Simulation summary

r2SCAN+U run on MnTlKCl6 (R3) finished: heat of formation = -1.38 eV atom⁻¹
r2SCAN+rVV10 run on Mo4Pr2O15 (P-1) finished: heat of formation = -2.59 eV atom⁻¹
r²SCAN run on TcRuPrO6 (P312) finished: heat of formation = -2.04 eV atom⁻¹
r²SCAN run on ZnCu5Mn2 (P4/mmm) finished: heat of formation = -0.03 eV atom⁻¹
r2SCAN+U run on FeF3 (P6/mmm) finished: heat of formation = -2.62 eV atom⁻¹ [measured: FeF3 (R-3c): formation enthalpy = -1041.8 kJ/mol (powder, 298.15 K, gas equilibrium measurements)]
r²SCAN run on WP2 (Cmc21) finished: heat of formation = -0.41 eV atom⁻¹
r2SCAN+rVV10 run on BiMnLi (P4/nmm) finished: heat of formation = -0.33 eV atom⁻¹
r²SCAN run on PdLiH3 (Pm-3m) finished: heat of formation = -0.30 eV atom⁻¹